- Ga$_6$Te$_2$Se$_3$S (space group Cm), 2D sheet, 1-layer: rev-vdW-DF2 hole mass (harmonic mean over directions) 0.473 m_e
- Pb$_2$CdSnSe$_4$ (space group R3m): SG4 (remark: doubtful: the gap is so narrow that the bands may be inverted) hole mass (harmonic mean over directions) 0.209 m_e
- BaMgY2O5 (space group Immm): PBEsol (remark: doubtful) hole mass (harmonic mean over directions) 1.391 m_e
- InSb$_3$S$_2$Te$_4$ (space group P1), 2D sheet, 1-layer: rVV10 hole mass (harmonic mean over directions) 0.466 m_e